First-principles data

[PBE+D3(BJ)] Au1 Cu2 I3 [P3m1] (remark: doubtful: the differences between the cells may be largely numerical noise or rounding): me* = 0.11 m₀
[r2SCAN+D3(BJ)] Ga1 In3 Te4 [P3m1], under biaxial strain of -1% in the (0001) plane: me* = 0.12 m₀
[r2SCAN] Al2 Bi1 La1 O6 [P42/mcm], under biaxial strain of -1% in the (001) plane: me* = 0.46 m₀
[rSCAN] CdAl4O7 [C2/c], +1.2% uniaxial strain along [100]: me* = 0.42 m₀
[LDA] Al1 As3 Ga3 Sb1 [Pm] (remark: doubtful: the gap is so narrow that the bands may be inverted): me* = 0.03 m₀
[PBEsol] ZnN2H4Se [P21], on the lattice of ZnN2H4Te: me* = 0.38 m₀
[PBE+D3] GeSiO4 [P21], -3.6% biaxial strain in the (100) plane: me* = 0.57 m₀
[GLLB-SC] BaZrO2Cl2 [P4mm], at 8 GPa: me* = 0.79 m₀
[r2SCAN+D3(BJ)] Cu2InScO4 [P-3m1]: me* = 0.52 m₀
[PBE] B1 Ga1 In1 N3 [P3m1]: me* = 0.17 m₀
[PBE+D3(BJ)] CdSnS2 [R3m], +0.75% uniaxial strain along [1-100]: me* = 0.60 m₀
[LAK] C2 Si1 Ti1 [P63mc]: me* = 0.73 m₀